At the RPBE//rev-vdW-DF2 level, decomposition of adsorbed Si(CH3)2 to adsorbed SiCH3 and adsorbed CH3 on the Ni(111) surface (remark: not checked against measurements) shows a reaction energy E$_{rxn}$, non-interacting separate adsorbates of 0.11 eV. At the optB88-vdW//r2SCAN+rVV10 level, the reaction [C4H9S]* + MoCl5 → Cl* + [C4H9S]MoCl4 at a full inhibitor layer of butanethiol (bound by BuSH + OH* → C4H9S* + H2O; 5.7 per nm²), less one molecule per cell, on (0001) surface of wurtzite CoO bearing 5.7 bridging OH groups per square nanometre, representing cobalt native oxide (supercell area of 1.40 nm²) (remark: not checked against measurements; in the adsorbed product the ligand only bridges to the surface; other bonds change too; this method nearly closes the oxide's gap) shows a reaction energy to the adsorbed products, relative to the separated reactants of -1.20 eV.